- amorphous In-Ga-Zn oxide (In:Ga:Zn = 1:4:1), O atom (neighbours Ga at 1.85 Å (which has 4 O), Zn at 1.89 Å (4 O), In at 2.05 Å (5 O); 3.82 Å from the defect) at an O vacancy (charge +2; the missing O was bonded to 1 In and 2 Ga; nearest metals Ga at 1.7 Å, Ga at 2.1 Å, In at 2.8 Å, Zn at 3.0 Å and Ga at 3.4 Å): LAK with a full core hole on r2SCAN geometries (remark: such values missed their lab check; a learned potential made the glass) O K-edge absorption onset shift relative to the same atom without the defect -0.90 eV, O K-edge XAS centroid shift vs. the same atom in the defect-free structure 0.05 eV
- a-GaZnO (Ga:Zn = 1:5), O atom (neighbours Zn at 1.83 Å (which has 3 O), Zn at 1.89 Å (5 O), Zn at 1.94 Å (4 O); 3.22 Å from the defect) at an O vacancy (charge +2; the missing O was bonded to 4 Zn; nearest metals Zn at 2.3 Å, Zn at 2.7 Å, Zn at 2.8 Å, Zn at 3.4 Å and Zn at 3.7 Å): r2SCAN with half a core hole (remark: such values missed their lab check; a learned potential made the glass) O K-edge absorption onset shift relative to the same atom without the defect -0.75 eV, O K-edge XAS centroid shift vs. the same atom in the defect-free structure -0.25 eV
- amorphous Ga₂O₃ (a-Ga₂O₃), O atom (neighbours Ga at 1.83 Å (which has 4 O), Ga at 1.89 Å (5 O), Ga at 2.14 Å (5 O); 1.59 Å from the defect) at an O vacancy (charge +2; the missing O was bonded to 3 Ga; nearest metals Ga at 1.4 Å, Ga at 2.0 Å, Ga at 2.3 Å, Ga at 2.7 Å and Ga at 3.3 Å): r2SCAN with a full core hole (remark: such values missed their lab check; a learned potential made the glass) O K-edge absorption onset shift relative to the same atom without the defect -0.97 eV, O K-edge XAS centroid shift vs. the same atom in the defect-free structure -0.03 eV
- amorphous In₂O₃ (a-In₂O₃), O atom (of a hydroxyl; neighbours In at 2.22 Å (which has 6 O), In at 2.25 Å (6 O), In at 2.27 Å (6 O); H at 0.985 Å; 0.98 Å from the defect) at interstitial H (charge +1; as a hydroxyl; nearest metals In at 2.4 Å, In at 2.7 Å, In at 2.8 Å, In at 2.9 Å and In at 3.7 Å): r2SCAN with half a core hole (remark: such values missed their lab check; a learned potential made the glass) O K-edge absorption onset shift relative to the same atom without the defect 2.30 eV, O K-edge XAS centroid shift vs. the same atom in the defect-free structure 1.37 eV
- a-InGaZnO₄ (cooling rate 270 K/ps), O atom (neighbours Zn at 1.93 Å (which has 4 O), Zn at 2.09 Å (4 O), In at 2.18 Å (4 O), In at 2.23 Å (6 O); 3.15 Å from the defect) at an O vacancy (charge 0; the missing O was bonded to 2 In and 1 Ga; nearest metals In at 1.7 Å, In at 1.8 Å, Ga at 2.4 Å, Ga at 3.5 Å and In at 3.7 Å): r2SCAN with a full core hole (remark: such values missed their lab check; a learned potential made the glass; includes a lasting rearrangement of the glass) O K-edge absorption onset shift relative to the same atom without the defect -0.05 eV, O K-edge XAS centroid shift vs. the same atom in the defect-free structure 0.28 eV
- amorphous In-Ga-Zn oxide (In:Ga:Zn = 3:1:1), O atom (neighbours Ga at 1.90 Å (which has 4 O), In at 2.15 Å (5 O), In at 2.32 Å (6 O), In at 2.32 Å (6 O); 2.04 Å from the defect) at an O vacancy (charge +2; the missing O was bonded to 2 In and 1 Ga; nearest metals Ga at 1.8 Å, In at 2.0 Å, In at 2.5 Å, In at 3.4 Å and Zn at 3.5 Å): r2SCAN with half a core hole (remark: such values missed their lab check; a learned potential made the glass; includes a lasting rearrangement of the glass) O K-edge absorption onset shift relative to the same atom without the defect 0.46 eV, O K-edge XAS centroid shift vs. the same atom in the defect-free structure 0.03 eV
- a-InZnO (In:Zn = 5:1), O atom (neighbours In at 2.08 Å (which has 5 O), In at 2.09 Å (5 O), Zn at 2.18 Å (5 O), In at 2.38 Å (5 O); 1.88 Å from the defect) at an O vacancy (charge +2; the missing O was bonded to 2 In and 1 Zn; nearest metals Zn at 2.3 Å, In at 2.3 Å, In at 2.5 Å, Zn at 3.0 Å and Zn at 3.1 Å): LAK with a full core hole on r2SCAN geometries (remark: such values missed their lab check; a learned potential made the glass) O K-edge absorption onset shift relative to the same atom without the defect 0.42 eV, O K-edge XAS centroid shift vs. the same atom in the defect-free structure -0.19 eV
- amorphous oxide with a metal composition of In:Ga:Zn = 1:1:4, O atom (of a hydroxyl; neighbours Zn at 1.97 Å (which has 4 O), Zn at 2.08 Å (5 O), Zn at 2.21 Å (5 O); H at 0.976 Å; 0.98 Å from the defect) at interstitial H (charge +1; as a hydroxyl; nearest metals Zn at 2.4 Å, Zn at 2.5 Å, Zn at 2.5 Å, Zn at 2.7 Å and In at 3.2 Å): LAK with a full core hole on r2SCAN geometries (remark: such values missed their lab check; a learned potential made the glass) O K-edge absorption onset shift relative to the same atom without the defect 1.66 eV, O K-edge XAS centroid shift vs. the same atom in the defect-free structure 0.75 eV
- amorphous In-Zn oxide (In:Zn = 1:2), O atom (neighbours Zn at 1.95 Å (which has 4 O), Zn at 2.00 Å (4 O), In at 2.10 Å (5 O), Zn at 2.45 Å (3 O); 3.34 Å from the defect) at an O vacancy (charge 0; the missing O was bonded to 1 In and 2 Zn; nearest metals Zn at 1.6 Å, Zn at 1.6 Å, In at 1.9 Å, Zn at 3.3 Å and Zn at 3.4 Å): r2SCAN with half a core hole (remark: such values missed their lab check; a learned potential made the glass) O K-edge absorption onset shift relative to the same atom without the defect -0.46 eV, O K-edge XAS centroid shift vs. the same atom in the defect-free structure -0.05 eV
- amorphous Ga-Zn oxide (Ga:Zn = 1:1), O atom (neighbours Ga at 1.87 Å (which has 4 O), Zn at 1.90 Å (3 O), Zn at 1.97 Å (4 O), Zn at 2.15 Å (4 O); 2.75 Å from the defect) at an O vacancy (charge +2; the missing O was bonded to 4 Zn; nearest metals Zn at 2.3 Å, Zn at 2.5 Å, Zn at 2.7 Å, Zn at 2.7 Å and Ga at 3.3 Å): LAK with a full core hole on r2SCAN geometries (remark: such values missed their lab check; a learned potential made the glass) O K-edge absorption onset shift relative to the same atom without the defect 0.01 eV, O K-edge XAS centroid shift vs. the same atom in the defect-free structure 0.10 eV
- amorphous In-Ga oxide (In:Ga = 2:1), O atom (neighbours Ga at 1.85 Å (which has 4 O), In at 2.19 Å (5 O), In at 2.20 Å (6 O), In at 2.39 Å (6 O); 2.52 Å from the defect) at an O vacancy (charge +2; the missing O was bonded to 3 In; nearest metals In at 1.8 Å, In at 2.1 Å, In at 2.5 Å, In at 3.3 Å and Ga at 3.3 Å): r2SCAN with half a core hole (remark: such values missed their lab check; a learned potential made the glass; includes a lasting rearrangement of the glass) O K-edge absorption onset shift relative to the same atom without the defect -0.05 eV, O K-edge XAS centroid shift vs. the same atom in the defect-free structure -0.22 eV
- a-GaZnO (Ga:Zn = 1:2), O atom (of a hydroxyl; neighbours Zn at 2.03 Å (which has 4 O), Zn at 2.12 Å (4 O), Zn at 2.13 Å (4 O); H at 0.972 Å; 0.97 Å from the defect) at interstitial H (charge +1; as a hydroxyl; nearest metals Zn at 2.5 Å, Zn at 2.5 Å, Zn at 2.5 Å, Zn at 2.9 Å and Ga at 2.9 Å): LAK with a full core hole on r2SCAN geometries (remark: such values missed their lab check; a learned potential made the glass) O K-edge absorption onset shift relative to the same atom without the defect 1.94 eV, O K-edge XAS centroid shift vs. the same atom in the defect-free structure 0.84 eV
- a-GaZnO (Ga:Zn = 2:1), O atom (neighbours Ga at 1.89 Å (which has 4 O), Ga at 1.92 Å (4 O), Ga at 1.94 Å (4 O); 2.19 Å from the defect) at an O vacancy (charge +2; the missing O was bonded to 3 Ga; nearest metals Ga at 1.7 Å, Ga at 1.9 Å, Ga at 2.5 Å, Ga at 3.3 Å and Zn at 3.3 Å): LAK with a full core hole on r2SCAN geometries (remark: such values missed their lab check; a learned potential made the glass; includes a lasting rearrangement of the glass) O K-edge absorption onset shift relative to the same atom without the defect 0.44 eV, O K-edge XAS centroid shift vs. the same atom in the defect-free structure -0.31 eV
- amorphous In-Zn oxide (In:Zn = 2:1), O atom (neighbours Zn at 2.06 Å (which has 4 O), In at 2.12 Å (5 O), In at 2.16 Å (5 O), In at 2.52 Å (6 O); 1.9 Å from the defect) at an O vacancy (charge +2; the missing O was bonded to 3 In; nearest metals In at 1.9 Å, In at 2.2 Å, In at 2.5 Å, In at 3.0 Å and In at 3.2 Å): r2SCAN with half a core hole (remark: such values missed their lab check; a learned potential made the glass) O K-edge absorption onset shift relative to the same atom without the defect -0.43 eV, O K-edge XAS centroid shift vs. the same atom in the defect-free structure -0.13 eV
- a-InZnO (In:Zn = 1:3), O atom (of a hydroxyl; neighbours Zn at 1.91 Å (which has 4 O), In at 2.16 Å (5 O), In at 2.17 Å (6 O); H at 1.073 Å; 1.07 Å from the defect) at interstitial H (charge +1; as a hydroxyl; nearest metals Zn at 2.4 Å, Zn at 2.5 Å, In at 2.6 Å, In at 2.7 Å and In at 2.7 Å): LAK with a full core hole on r2SCAN geometries (remark: such values missed their lab check; a learned potential made the glass) O K-edge absorption onset shift relative to the same atom without the defect 1.72 eV, O K-edge XAS centroid shift vs. the same atom in the defect-free structure 1.40 eV
- a-InGaO (In:Ga = 1:2), O atom (of a hydroxyl; neighbours In at 2.13 Å (which has 6 O), In at 2.17 Å (6 O); H at 0.980 Å; 0.98 Å from the defect) at interstitial H (charge +1; as a hydroxyl; nearest metals Ga at 2.4 Å, In at 2.5 Å, Ga at 2.6 Å, In at 2.7 Å and Ga at 2.8 Å): LAK with a full core hole on r2SCAN geometries (remark: such values missed their lab check; a learned potential made the glass) O K-edge absorption onset shift relative to the same atom without the defect 1.90 eV, O K-edge XAS centroid shift vs. the same atom in the defect-free structure 1.02 eV
- amorphous oxide with a metal composition of In:Ga:Zn = 1:1:2, O atom (of those within 4 Å) whose 1s level changes most at an O vacancy (charge 0): r2SCAN with a full core hole (remark: such values missed their lab check; a learned potential made the glass; some sites may ionize in a larger cell; some sites aren't minima in HSE06; some sites include a lasting rearrangement of the glass) ΔE_onset at the O K absorption edge (same atom, with defect minus without), mean over 32 sites -0.16 eV, change in onset energy of an atom's O K-edge absorption on introducing the defect, lowest of 32 sites -0.74 eV, shift of the O K-edge absorption threshold with respect to the same atom in the absence of the defect, maximum across 32 sites 0.80 eV, 1σ scatter of the energy shift of the O K-edge XAS onset over 32 sites 0.37 eV, avg. O K-edge XAS ΔE_onset (4 sites bonded to 2 Ga + 1 Zn, ref. same atom without defect) -0.14 eV, avg. O K-edge XAS ΔE_onset (3 sites bonded to 1 Ga + 3 Zn, ref. same atom without defect) -0.10 eV
- amorphous oxide with a metal composition of In:Ga:Zn = 2:1:3, O atom (neighbours Ga at 1.85 Å (which has 4 O), Zn at 2.06 Å (3 O), In at 2.12 Å (5 O), Zn at 2.16 Å (4 O); 2.47 Å from the defect) at an O vacancy (charge 0; the missing O was bonded to 1 Ga and 2 Zn; nearest metals Ga at 1.4 Å, Zn at 1.5 Å, Zn at 2.1 Å, Zn at 3.1 Å and In at 3.5 Å): LAK with a full core hole on r2SCAN geometries (remark: such values missed their lab check; a learned potential made the glass) O K-edge absorption onset shift relative to the same atom without the defect 0.12 eV, O K-edge XAS centroid shift vs. the same atom in the defect-free structure -0.06 eV
- amorphous oxide with a metal composition of In:Ga:Zn = 4:2:3, O atom (of a hydroxyl; neighbours Ga at 2.11 Å (which has 6 O), In at 2.18 Å (6 O), In at 2.51 Å (6 O); H at 1.008 Å; 1.01 Å from the defect) at interstitial H (charge +1; as a hydroxyl; nearest metals Ga at 2.5 Å, In at 2.5 Å, In at 2.6 Å, Ga at 2.7 Å and In at 2.8 Å): r2SCAN with a full core hole (remark: such values missed their lab check; a learned potential made the glass) O K-edge absorption onset shift relative to the same atom without the defect 1.42 eV, O K-edge XAS centroid shift vs. the same atom in the defect-free structure 0.97 eV
- amorphous oxide with a metal composition of In:Ga:Zn = 1:3:2, O atom (neighbours Ga at 1.93 Å (which has 4 O), Ga at 1.93 Å (4 O), Zn at 1.99 Å (4 O), Zn at 2.16 Å (4 O); 1.76 Å from the defect) at an O vacancy (charge +2; the missing O was bonded to 1 In, 1 Ga and 2 Zn; nearest metals Ga at 2.0 Å, Zn at 2.1 Å, Zn at 2.5 Å, In at 2.7 Å and Ga at 3.5 Å): r2SCAN with a full core hole (remark: such values missed their lab check; a learned potential made the glass; includes a lasting rearrangement of the glass) O K-edge absorption onset shift relative to the same atom without the defect 0.45 eV, O K-edge XAS centroid shift vs. the same atom in the defect-free structure -0.12 eV
- amorphous In-Ga oxide (In:Ga = 1:5), O atom (neighbours Ga at 1.87 Å (which has 4 O), Ga at 1.97 Å (4 O), In at 2.27 Å (5 O), In at 2.47 Å (6 O); 1.48 Å from the defect) at an O vacancy (charge +2; the missing O was bonded to 3 Ga; nearest metals Ga at 1.6 Å, Ga at 2.0 Å, Ga at 2.1 Å, In at 2.9 Å and Ga at 3.6 Å): LAK with a full core hole on r2SCAN geometries (remark: such values missed their lab check; a learned potential made the glass) O K-edge absorption onset shift relative to the same atom without the defect 0.31 eV, O K-edge XAS centroid shift vs. the same atom in the defect-free structure -0.35 eV
- amorphous Ga-Zn oxide (Ga:Zn = 5:1), O atom (neighbours Ga at 1.87 Å (which has 4 O), Ga at 1.91 Å (4 O), Ga at 1.93 Å (4 O); 1.81 Å from the defect) at an O vacancy (charge +2; the missing O was bonded to 2 Ga and 2 Zn; nearest metals Ga at 2.2 Å, Ga at 2.4 Å, Zn at 2.5 Å, Zn at 2.7 Å and Ga at 3.0 Å): r2SCAN with half a core hole (remark: such values missed their lab check; a learned potential made the glass; includes a lasting rearrangement of the glass) O K-edge absorption onset shift relative to the same atom without the defect 0.38 eV, O K-edge XAS centroid shift vs. the same atom in the defect-free structure -0.74 eV
- a-InZnO (In:Zn = 1:5), O atom (neighbours Zn at 1.95 Å (which has 4 O), Zn at 2.04 Å (5 O), Zn at 2.05 Å (4 O), Zn at 2.11 Å (4 O); 1.92 Å from the defect) at an O vacancy (charge +2; the missing O was bonded to 4 Zn; nearest metals Zn at 1.9 Å, Zn at 2.0 Å, Zn at 2.1 Å, Zn at 2.5 Å and Zn at 2.9 Å): r2SCAN with half a core hole (remark: such values missed their lab check; a learned potential made the glass) O K-edge absorption onset shift relative to the same atom without the defect 0.17 eV, O K-edge XAS centroid shift vs. the same atom in the defect-free structure -0.26 eV
- amorphous In-Ga-Zn oxide (In:Ga:Zn = 2:1:1), O atom (neighbours In at 2.05 Å (which has 5 O), In at 2.09 Å (6 O), In at 2.19 Å (6 O); 2.94 Å from the defect) at an O vacancy (charge 0; the missing O was bonded to 1 In, 2 Ga and 1 Zn; nearest metals Ga at 1.6 Å, Ga at 1.6 Å, In at 2.2 Å, Zn at 2.4 Å and In at 3.7 Å): r2SCAN with half a core hole (remark: such values missed their lab check; a learned potential made the glass) O K-edge absorption onset shift relative to the same atom without the defect -0.62 eV, O K-edge XAS centroid shift vs. the same atom in the defect-free structure -0.04 eV
- amorphous oxide with a metal composition of In:Ga:Zn = 1:2:1, O atom (neighbours Zn at 1.94 Å (which has 4 O), Ga at 1.98 Å (5 O), Zn at 2.08 Å (4 O), Ga at 2.15 Å (5 O); 2.52 Å from the defect) at an O vacancy (charge +2; the missing O was bonded to 1 In and 2 Zn; nearest metals Zn at 2.0 Å, In at 2.0 Å, Zn at 2.1 Å, Ga at 3.5 Å and In at 3.7 Å): LAK with a full core hole on r2SCAN geometries (remark: such values missed their lab check; a learned potential made the glass; includes a lasting rearrangement of the glass) O K-edge absorption onset shift relative to the same atom without the defect -0.49 eV, O K-edge XAS centroid shift vs. the same atom in the defect-free structure -0.08 eV